crystal  symmetry  case  method  remark  result
NO-covered Al-terminated NiAl(100)  -  1.0 nm² of surface per periodic cell  rev-vdW-DF2  -  work function (1.0 per nm²) 4.43 eV; mean Bader charge per adsorbate (1.0 per nm²) -2.46 e; work function (3.0 per nm²) 4.77 eV; mean Bader charge per adsorbate (3.0 per nm²) -2.43 e; work function (6.0 per nm²) 4.76 eV; mean Bader charge per adsorbate (6.0 per nm²) -2.43 e
reaction RhCp(CO)2* → Rh(cyclo[CCHCHCHCH])(CO)2* + H* on Rh(100)  -  -  r2SCAN+rVV10//rev-vdW-DF2  the same calculation in rev-vdW-DF2 missed its lab check; an adsorbate's ring lies on the surface, and has nearly left its metal  activation barrier from the adsorbed reactant 0.47 eV
N on O's site near the interface of amorphous Al2O3 on amorphous InGaZnO4  -  1.4 Å into the amorphous Al2O3 from interface 2, at a site bonded to 3 Al  HISS  one site in one model; includes a wider rearrangement of the stack; not converged with the cell's size; an unsure charge correction; the same calculation in HSE06 missed its lab check  effective correlation energy U (charge +4) 1.98 eV; effective correlation energy U (charge +3) -1.43 eV
a free-standing (010) film of 6 cation layers cut from non-polar orthorhombic (Pbcn) HfO2  -  indexed on a 4.9 × 5.7 × 5.2 Å cell, with 2 H2O taken up on each face per 25 Å² cell  one-shot HSE06 on r2SCAN+rVV10 orbitals and geometries  not checked against measurements; it may have no barrier to the lower form; sensitive to the arrangement of H; only metastable; the k-mesh can miss a band edge  ionisation energy (face with the higher vacuum level) 7.51 eV; ionisation energy (face with the lower vacuum level) 7.48 eV; electron affinity (face with the higher vacuum level) 0.91 eV; electron affinity (face with the lower vacuum level) 0.88 eV; calculated band gap (counting any surface states) 6.6 eV
wurtzite AlN  -  Y-vacancy pair (Y$_\text{Al}$–V$_\text{N}$), charge -2, spin 1/2, about Cs symmetry, nucleus: Al with 4 N at 1.86 to 1.90 Å, 5.3 Å from the atom with the most spin, mean of 2 alike  r2SCAN on HSE06 geometries  -  quadrupole coupling eQVzz/h of ²⁷Al -3.03 MHz; net spin on the atom (in its Voronoi cell) 0.013 electrons
elementary step SiCl$_4$* → SiCl$_3$* + Cl* on CoSi(100) (Co/Si termination) precovered with 6.8 Cl nm⁻²  -  1.17 nm² of surface per periodic cell  RPBE//rev-vdW-DF2  the surface itself rearranges; the layer rearranges into a higher form than its reference, and a lower one may exist; DFT didn't follow the whole path; it binds differently on the clean surface  energy of the transition state less that on the clean surface, both relative to the gas 2.49 eV
N2H4 adsorbed on Ru(10-15) precovered with 8.9 O per nm²  -  1.35 nm² cell  RPBE//rev-vdW-DF2  the same calculation in rev-vdW-DF2 missed its lab check on clean surfaces; the layer rearranges into a higher form than its reference, and a lower one may exist; the search may have missed a lower arrangement of the layer  adsorption energy (negative if bound) -1.14 eV; change in adsorption energy from the clean surface (positive if weaker) 0.05 eV
β-Si$_3$N$_4$(0001) (NH$_2$: 6.0/nm², NH: 6.0/nm²)  -  reaction N-TaCl4* + N2H4 → N-TaCl3(NHNH2)* + HCl (co-reactant's ligand exchange; following N-H* + TaCl5 → N-TaCl4* + HCl; the grafted Ta is bonded to one N of the surface; one surface proton has also moved), calculated in a cell of 1.50 square nanometers  r2SCAN+rVV10  other bonds change too  zero-point correction to the activation barrier (from the adsorbed state) -0.01 eV; zero-point correction to the transition-state energy (relative to the separated reactants) 0.08 eV; zero-point correction to the reaction energy (from the separated reactants to the separated products) -0.09 eV
aqueous acid–base equilibrium [Sn(C$_2$H$_3$O$_2$)(OH)$_3$(H$_2$O)$_2$] ⇌ H⁺ + [Sn(C$_2$H$_3$O$_2$)(OH)$_4$(H$_2$O)]⁻  -  ligand, in any protonation state: acetate  PBE0-D3(BJ)/SMD//B3LYP-D4 with no outer waters and a literature proton hydration energy  the same calculation in ωB97M-V/SMD missed its lab check; the method's mean absolute error on like measurements is 4.1 log units  pKa at 25 °C 4.9
a-HfO$_2$/a-SiO$_2$ stack  -  O atom (bonded to 1 H at 0.99 Å and 2 Hf at 2.19 Å; bonded to the added H; 6.0 Å into the amorphous HfO2 from the other interface) at interstitial H (charge +1; 5.8 Å into the amorphous HfO2 from the interface) in a stack  HSE06  one small model of the interface  intrinsic-atomic-orbital (IAO) charge of O (ground state) -0.81 e
reactant complex of the gas-phase oxidative addition Rh(EtCp) + PH3 → RhH(EtCp)(PH2)  -  triplet multiplicity  ωB97X-D3(BJ)  -  entropy at 298 K and 1 bar relative to the separated reactants -149.8 J/(mol K); total Hirshfeld charge on the first reactant's atoms -0.07 e; net spin population on the first reactant's atoms 1.89
beta-Ga2O3  C2/m  Ir on Ga's site, on the Ga site with 6 O neighbours at a mean 2.00 Å, net spin 2 μB at charge +2 and 1 μB at charge +1  HSE06 + one-dimensional multiphonon theory  the host also self-traps holes; other routes probably dominate; the repulsion is overstated; such values missed their lab check badly, and real capture can be far faster  direct multiphonon capture cross-section at 300 K (hole capture at charge +1) 1.1e-22 cm²; direct multiphonon capture cross-section at 150 K (hole capture at charge +1) 3.4e-24 cm²; direct multiphonon capture cross-section at 450 K (hole capture at charge +1) 6e-22 cm²; direct multiphonon capture coefficient at 300 K (hole capture at charge +1) 6.8e-16 cm³/s; activation energy of the capture cross-section near 300 K (hole capture at charge +1) 0.12 eV
the reaction ScI2* → ScI* + I* on Sc/Si-terminated ScSi(010) (axes c < a < b)  -  -  harmonic transition-state theory on rev-vdW-DF2  this method missed its lab check on barriers  log10 of the forward rate constant in s⁻¹ (200 °C) 2.4; log10 of the forward rate constant in s⁻¹ (300 °C) 4.1; log10 of the forward rate constant in s⁻¹ (400 °C) 5.3; log10 of the backward rate constant in s⁻¹ (300 °C, per site at unit coverages) 9.4
slab model of the orthorhombic Pbcn Hf$_{0.5}$Zr$_{0.5}$O$_2$ (101) surface (free-standing, 8 cation layers)  -  indexed using lattice parameters 4.9, 5.7 and 5.2 Å, alternating planes of hafnium and zirconium, uptake of 2 H$_2$O per 41 Å² cell on each face  LDA on r2SCAN+rVV10 geometries  the same calculation in r2SCAN+rVV10 missed its lab check; the bare film is only metastable; it may have no barrier to the lower form; only metastable  energy change from the bare film (per H2O taken up, negative if favorable) -1.826 eV
Sn-doped MgZnO$_2$ (Pmc2₁), 6.25% Sn_Mg, 1.3×10²¹ cm⁻³  -  periodically doped ordered alloy, neutral impurities, r2SCAN cell parameters from before doping, excluding SOC  LAK on r2SCAN geometries  not checked against measurements  shift on doping of the lowest level into which the valence band edge splits -0.101 eV; spectral weight of the lowest level into which the valence band edge splits 47 %; shift on doping of the second-lowest level into which the valence band edge splits 0.101 eV; spectral weight of the second-lowest level into which the valence band edge splits 41 %
MgO  Fm-3m  Ga on Mg's site next to Sc on Mg's site, charge +1, spin 1/2, about C2v symmetry, nucleus: Ga with 4 O at 2.02 to 2.17 Å, part of the defect and with the most spin  DD-PBE0 on HSE06 geometries  this charge is never the stable one; the isotropic part lacks core polarization  isotropic ⁶⁹Ga hyperfine coupling a 7914 MHz; axial ⁶⁹Ga hyperfine coupling b (A∥ = a + 2b) 23.1 MHz
wurtzite ZnO  P63mc  Ag on Zn's site next to S on O's site, charge 0, nearly C3v symmetry, local vibrational mode: the highest of 3, mainly a stretch of Ag-S, in a phonon gap  r2SCAN  -  share of the mode's kinetic energy (on the defect's S) 0.77; share of the mode's kinetic energy (on an Ag 2.34 Å from the defect's S) 0.10; share of the mode's kinetic energy (on a Zn 2.26 Å from the defect's S, the higher in share of 2 such) 0.04; share of the mode's kinetic energy (on a Zn 2.26 Å from the defect's S, the lower in share of 2 such) 0.03; angle of the motion from the c axis (for the defect's S) 8 degrees
(101) surface of α-cristobalite SiO$_2$ with 4.9 Q³ silanols/nm²  -  band of the antisymmetric Hf-Cl stretch of Cl bonded to Hf (one mode per cell) at the reacting site after the step Mg-O-H* + HfCl4 → Mg-O-HfCl3* + HCl (earlier: MgCp2 binds at O-H and loses Cp as CpH, then H2O replaces the grafted group's Cp with OH, releasing CpH), cell covering 1.6 square nanometres  PBEsol  such values missed their lab check in r2SCAN+rVV10; the product may have lower forms; less sure, as it couples to atoms that were held  harmonic wavenumber 383 cm-1
α-Al2O3  R-3c  In on Al's site, net spin 0 μB at charge 0 and 1 μB at charge -1  r2SCAN  one charge is never the lowest (negative U); this method missed its lab check  transition level above valence band (0/-1) 6.64 eV; transition level below conduction band (0/-1) 0.51 eV
SiH(NMe2)3 adsorbed on bare InP(110)  -  coverage 0.68 per nm², intact  ωB97M-V//r2SCAN+rVV10  the same calculation in r2SCAN+rVV10 missed its lab check  adsorption energy (negative if bound) -1.29 eV
the gas-phase ligand exchange SiH3F + BH3 → SiH4 + BH2F  -  -  ωB97X-D3(BJ)  -  activation entropy at 298 K and 1 bar (from separated reactants, singlet path) -132.7 J/(mol K); zero-point contribution to the activation enthalpy (from separated reactants, singlet path) 14.4 kJ/mol
bilayer of BiTeBr (Br-Bi-Te from the bottom) on BiTeBr (Te-Bi-Br from the bottom) sliding from AbC AbC to AbC BcA stacking  -  stacking listed bottom to top, anions in uppercase  LDA  not checked against measurements  lattice constant (fixed at the lone layer's) 4.211 Å; sliding barrier (out of AbC AbC stacking) 20.46 meV per unit cell; sliding barrier per area (out of AbC AbC stacking) 1.332 meV/Å²; sliding barrier (out of AbC BcA stacking) 17.61 meV per unit cell; peak interlayer shear stress (out of AbC AbC stacking) 283 MPa
the reaction cyclo[C(CO)CCHCHCH]* → cyclo[CCCHCHCH]* + CO* on Pt(111)  -  -  harmonic transition-state theory on optB88-vdW//rev-vdW-DF2  the same calculation in rev-vdW-DF2 missed its lab check on barriers  log10 of the forward rate constant in s⁻¹ (200 °C) 4.0; log10 of the forward rate constant in s⁻¹ (300 °C) 5.8; log10 of the forward rate constant in s⁻¹ (400 °C) 7.0; log10 of the backward rate constant in s⁻¹ (300 °C, per site at unit coverages) 5.3
perovskite (SrZrO$_3$)_8 cell with 1 O missing and Ga occupying 2 of the Zr positions  -  lowest-energy configuration found, zero stress, Amm2, pseudocubic axes a ≤ b ≤ c, single domain at 0 K, clamped strain  LDA  not checked against measurements; the cell is polar, so this may be a frozen ferroelectric's response; its symmetry isn't settled  permittivity between fields of ±1 MV/cm (along c) 33.1; polarization induced by 1 MV/cm (along c) 2.84 μC/cm²; energy density stored at 1 MV/cm (along c) 1.42 J/cm³
wurtzite GaN  #186  Ge-In pair (Ge$_\text{Ga}$–In$_\text{Ga}$), defect charge of +1  r2SCAN  such values missed their lab check, which had only other elements  initial-state Ga 2p binding-energy shift from the perfect crystal (mean over 2 atoms 3.6 Å from the defect's centre) 0.48 eV; initial-state Ga 2p binding-energy shift from the perfect crystal (mean over 4 atoms 4.2 Å from the defect's centre) 0.48 eV; initial-state Ga 2p binding-energy shift from the perfect crystal (one atom 4.8 Å from the defect's centre) 0.44 eV
Si$_2$N$_2$O  -  knocked-on nitrogen atom, sinoite-type, a > b > c, coordinated by 3 Si, 200-atom cell, T = 0 K, initial velocity along [-0.36 -1 0.1], 69° from a bond vector toward a neighbor, aimed to miss the O atom 4.1 Å ahead by 0.2 Å  r2SCAN molecular dynamics  this method missed its lab check in oxides; from the kinematics of one head-on collision with a free atom  minimum Xe ion energy to give the threshold recoil (for any lasting damage) 47.1 eV; minimum electron energy to give the threshold recoil (for any lasting damage) 95.7 keV
rearranged form of hydroxylated tetragonal SrTiO3(001), SrO-ended, with OH that bridge two Sr and lattice OH, after replacing 6.6 OH per nm² by Cl  -  reaction OH(surface) + HCl(g) → Cl(surface) + H2O(g), 1.21 nm² cell  HSE06//r2SCAN+rVV10  not checked against measurements; a rebuilt layer, which a real surface needn't reach  mean reaction energy (from zero up to this coverage) -0.74 eV; mean reaction energy (from 5.0 per nm² up to this coverage) -0.52 eV
gaseous ZnMe(iBu)  -  name: isobutyl(methyl)zinc  G0W0@ωB97X-D3(BJ)//ωB97X-D3(BJ)  not checked against measurements  binding energy of occupied level 8 (counted from the highest, with levels of like energy grouped) 14.7 eV; binding energy of occupied level 9 (counted from the highest, with levels of like energy grouped) 14.8 eV; binding energy of occupied level 10 (counted from the highest, with levels of like energy grouped) 15.6 eV; binding energy of occupied level 11 (counted from the highest, with levels of like energy grouped) 16.4 eV; binding energy of occupied level 12 (counted from the highest, with levels of like energy grouped) 16.5 eV; binding energy of occupied level 13 (counted from the highest, with levels of like energy grouped) 18.4 eV
gas-phase dissociative electron attachment e⁻ + TeMePh → TeMe + Ph⁻  -  -  CCSD(T)//ωB97X-D3(BJ)  not checked against measurements  thermochemical threshold energy at 0 K 1.58 eV
C  Fd-3m  S on C's site next to S on C's site, charge +1, spin 1/2, about C2h symmetry, nucleus: C with 3 C at 1.51 to 1.55 Å and 1 S at 1.73 Å, 1.73 Å from the atom with the most spin, mean of 4 alike  HSE06  -  principal ¹³C hyperfine value (smallest in size) 96.0 MHz; principal ¹³C hyperfine value (middle in size) 97.1 MHz; principal ¹³C hyperfine value (largest in size) 126 MHz; core-polarization part of the isotropic ¹³C hyperfine coupling -8.68 MHz
splitting of Si(CH$_3$)F$_2$–OSiH$_3$ (a cluster mimicking low-k organosilica) at the Si–O bond by OH⁻ under aqueous conditions  -  3 additional explicit H₂O, etchant at 1 mol L⁻¹, associative reaction path  r2SCAN-D4/SMD//B3LYP-D4  this method missed its lab check; the change with temperature is unreliable  log10 of the Eyring rate per bond in s⁻¹ (80 °C, 1 mol/L of etchant) 6.4
HfC  #225  Ca at the Hf position (Ca$_\text{Hf}$)  r2SCAN  -  Bader charge of Ca 1.30 e; magnetic moment of Ca 0 μB; relaxation volume 5.3 Å³; shortest Ca-C distance 2.42 Å